Calculated properties

According to transition-state theory on rev-vdW-DF2//r2SCAN+rVV10, the reaction [C4H7O]* + Hf(NEtMe)4 → NEtMe* + [C4H7O]Hf(NEtMe)3* (Hf(NEtMe)4 = tetrakis(ethylmethylamido)hafnium) at a full inhibitor layer of butanal (bound by butanal → C4H7O* + ½ H2; 3.8 per nm²) on bare Ru(0001) slab (cell footprint 1.57 nm², gas pressure set to 10 Pa) (remark: not checked against measurements; a product has no bond to the surface, and might desorb; from a constrained structure, not a true saddle; the product can fall back, so it assumes a further step that takes 1 s; with estimated vibrations) has a log10(net TOF / s⁻¹) at 150 °C, without competing reactions of -23.3, a log10(net TOF / s⁻¹) at 250 °C, without competing reactions of -20.6 and a log10(net TOF / s⁻¹) at 350 °C, without competing reactions of -20.3.
According to DFT-r2SCAN, an In atom (bonded to 5 O; 3.69 Å from the defect) at an O vacancy holding one H (charge +1; as H on metal; the missing O was bonded to 3 In; nearest metals In at 2.3 Å, In at 2.7 Å, In at 2.8 Å, In at 2.8 Å and In at 3.6 Å) in In2O3 with an amorphous structure (remark: not checked against measurements; a learned potential made the glass; without the cell's charged background, about 0.2 eV higher per unit of positive charge; with the core hole its sign may differ) has an In 1s BE shift (initial state only) vs. mean In BE of the defect-free film of 0.13 eV and an In 1s binding energy shift in the initial-state approximation, relative to the same atom without the defect of 0.07 eV.
According to ωB97M-V//ωB97X-D3(BJ), the gas-phase dissociation SiMeF3⁺ → SiMeF2 + F⁺ (remark: not checked against measurements) has a 0 K dissociation energy of 12.80 eV.
At the HSE06 (relaxed in HSE06) level, one N atom replacing one O atom in amorphous In-Ga-Zn oxide (In:Ga:Zn atomic ratio 3:1:2) (at an O site with original In–O bond lengths of 2.03, 2.05 and 2.08 Å) (remark: a learned potential made the glass; not checked against measurements, and a related check on crystals missed; one site in one model) shows a donor ionization energy (0/+1) of 1.67 eV, a (-1/0) charge transition level below the CBM of 0.20 eV, a (-1/+1) charge transition level above the VBM of 1.35 eV, a (0/+1) charge transition level above the VBM of 0.62 eV and an acceptor ionization energy (-1/0) of 2.09 eV.
At the PBEsol on r2SCAN+rVV10 geometries level, a free-standing (10-10) film of 6 cation layers cut from α (corundum, R-3c) Ga2O3 (indexed on a 5.0 × 5.0 × 13.4 Å cell, bare) (remark: not checked against measurements) shows a surface energy per unit area (mean of both faces) of 1.57 J/m2, an energy relative to the bulk β (C2/m) phase of 571.9 meV per cation, an energy of the crystal that it was cut from relative to the bulk β (C2/m) phase of 24.7 meV per cation and a size of the vacuum-level shift from one face to the other of 0.00 eV.
At the r2SCAN on r2SCAN+rVV10 geometries level, a surface Mo atom (bonded to 2 O and 10 Mo, and to N of the adsorbate; 1.1 Å below the adsorbate-free surface's top heavy atom) beside the adsorbed product of the step N2H4 → NHNH2* + H* (N2H4 dissociates at a bond to H) on p(2×1)-O/Mo(110) (0.5 ML, threefold hollow) (surface coverage 0.89 nm⁻²) (remark: the product may have lower forms) shows a ground-state q_Bader(Mo) of 0.83 e and a Bader charge on core-ionised Mo, counting the hole's positive charge of 0.36 e.
According to RPBE on rescaled r2SCAN geometries, Mo3Al (Pm-3n, no. 223) (remark: not checked against measurements) has an area-normalized bulk ballistic conductance G_bal/A along [1-21] at 300 K of 0.511 ×10¹⁵ S/m².
According to ωB97M-V//ωB97X-D3(BJ), the gas-phase dissociation RuCl⁺ → Ru⁺ + Cl (remark: not checked against measurements; includes a large, rough spin-orbit shift; an atom's spin-orbit lowering may be too small) has a 0 K dissociation energy of 2.52 eV.
At the r2SCAN with semicore states level, an O atom (bonded to 2 In and 1 Ga at 1.84 to 2.13 Å) in low-density amorphous InGaZnO4 (5.53 g/cm³) (pristine structure from quench run 4) (remark: such values missed their lab check; a learned potential made the glass) shows a C_Q(¹⁷O) of 4.56 MHz.
At the DFT-PBEsol level, randomly placed interstitial O atoms in Ta (elemental tantalum) (Im-3m, no. 229) (N_defects/N_sites = 6.0/100) shows a shortest O–O distance of 2.84 angstrom, a closest O···Ta contact of 1.99 angstrom and a shortest Ta–Ta distance of 2.61 angstrom.
According to PBE0-D3(BJ), the gas-phase reaction Al(C2H5)2Cp → AlH(C2H5)Cp + C2H4 (remark: the same calculation in ωB97M-V missed its lab check on main-group barriers) has an activation enthalpy at 298 K (one step) of 154.1 kJ mol⁻¹ and a single-step activation entropy at 298 K and 1 bar of -12 J/(mol K).
At the DFT-r2SCAN level, wurtzite-type AlN containing Zr at 6.25% of cation sites and charge-balancing cation vacancies at 2.08% of cation sites (unstressed single-domain crystal, disorder represented by a single Al44Zr3N48 quasirandom cell) (remark: not checked against measurements) shows a piezoelectric coefficient e33 of 2.06 C/m², a piezoelectric coefficient e31 of -0.60 C/m², a piezoelectric coefficient e15 of -0.27 C/m² and an e31,f piezoelectric coefficient of a substrate-clamped film of -1.30 C/m².
According to a collision-limit estimate on ωB97M-V//PBE0-D3(BJ), the gas-phase reaction Al(OiPr)3 → Al(OiPr)2 + OiPr (remark: not checked against measurements) has a log10 of an upper bound on the high-pressure rate constant in s⁻¹ at 200 °C of -33.4, a log10 of an upper bound on the high-pressure rate constant in s⁻¹ at 300 °C of -23.8 and a log10 of an upper bound on the high-pressure rate constant in s⁻¹ at 400 °C of -17.1.
At the r2SCAN+rVV10 level, one Ag atom on a free-standing trigonal-prismatic (1H) WS2 monolayer lacking one S atom in the upper face and the S atom directly beneath it (remark: this method missed its lab check) shows an adsorption energy at the most stable site, relative to the isolated atom (positive = bound) of 2.26 eV, an E_TS − E_free atom for penetration through the sheet of 2.79 eV, a relative energy of the deepest site (zero: Ag atom in its bulk) of 0.91 eV, a relative energy of the pass-through transition state (zero: Ag atom in its bulk) of 5.95 eV, a lowest-energy-site energy with respect to an adatom on the pristine monolayer of -1.55 eV and an energy change from an adatom on the pristine sheet to the transition state for crossing the sheet of 3.50 eV.
According to r2SCAN+rVV10, Zn-Ti codoped zincblende GaN with 8.33% and 8.33% of the cations replaced, respectively (no applied stress, one SQS realization with cell contents Ga40Zn4Ti4N48) has an effective number of nearest neighbors of Ga of 4.0, an average length of bonds to Ga of 1.945 angstrom, an effective number of nearest neighbors of Ti of 4.0, an average length of bonds to Ti of 1.922 angstrom, an effective number of nearest neighbors of Zn of 4.0 and an average length of bonds to Zn of 2.019 angstrom.
At the B2GP-PLYP-D3(BJ)//ωB97X-D3(BJ) level, the gas-phase dissociative electron attachment e⁻ + ZnMe(NEt2) → ZnMe + NEt2⁻ (remark: not checked against measurements) shows a 0 K thermochemical threshold energy of 2.42 eV.
At the PBE0-D3(BJ)//ωB97X-D3(BJ) level, the gas-phase ion-pair formation e⁻ + BMe2(OH2) → BMe2⁻ + H2O⁺ + e⁻ (remark: not checked against measurements) shows a 0 K thermochemical threshold energy of 12.74 eV.
At the ωB97M-V//ωB97X-D3(BJ) level, the gas-phase dissociation Ir(NMe2)⁺ → Ir + NMe2⁺ (remark: not checked against measurements; a ground state's spin is unsure; the ion is taken intact, though it has a lower isomer) shows a 0 K dissociation energy of 4.28 eV.
According to RPBE//rev-vdW-DF2, adsorbed CCHCHCHCHC on Si-terminated Mo5Si3(110) (remark: the same calculation in rev-vdW-DF2 missed its lab check) has a formation energy with CH4(g) and H2(g) as reference states of 8.59 eV.
According to CCSD(T)//PBE0-D3(BJ), the gas-phase reaction Bi(OiPr)3 → Bi(OiPr)2 + OiPr (remark: not checked against measurements) has a bond dissociation energy at 298 K (as an enthalpy) of 289.2 kJ mol⁻¹.
At the CCSD(T)//ωB97X-D3(BJ) level, the gas-phase dissociation SnCl(NH2)2 → Sn(NH2)2 + Cl (remark: not checked against measurements) shows a bond strength (BDE, 0 K) of 2.00 eV.
According to PBE0-D3(BJ)//ωB97X-D3(BJ), the gas-phase dissociative electron attachment e⁻ + ZrCl3(NEtMe) → ZrCl2(NEtMe)⁻ + Cl (remark: not checked against measurements) has a 0 K thermochemical threshold energy of 4.32 eV.
According to RPBE//r2SCAN+rVV10, the etch step *GaF2 + *N + HF(g) + HF(g) → *GaF2-F + *N-H + HF(g) (HF splitting its H-F bond over GaF2 and N, with a second HF as the proton's relay) on GaN(0001), with three F for every four top Ga atoms (simulation cell with a 1.05 nm² cross-section parallel to the surface) (remark: not checked against measurements; other bonds change too; the polar slab has an unscreened field; the product isn't quite the equation's) has an energy of the separated products relative to the separated reactants of -0.15 eV, a reaction energy from the separated reactants to the adsorbed products, before desorption of -0.19 eV and a ΔE_des of the gaseous product of 0.04 eV.
According to r2SCAN-D4/SMD//B3LYP-D4, the aqueous cleavage of the Si-O bond of Si(OH)2F-OSiH3 (a cluster model of SiO2) by water (helped by ethylenediamine) (3 further explicit waters, etchant at 1 mol/L, associative path) (remark: this method missed its lab check) has a Gibbs free energy of the reactant complex relative to the separated reactants at 25 °C of -18.2 kJ mol⁻¹, a free energy of activation from the separated reactants to the first transition state at 25 °C (Si–O bond formation with 2 hydrogen transfers) of 22.7 kJ mol⁻¹, a ΔG_IM relative to the sum of the isolated reactants (adduct intermediate, T = 25 °C) of -5.3 kJ mol⁻¹, a G(TS2) − G(separated reactants) for the Si–O bond-breaking step at 25 °C of 20.0 kJ mol⁻¹ and a ΔG of the product complex vs. separated reactants (25 °C) of -17.7 kJ mol⁻¹.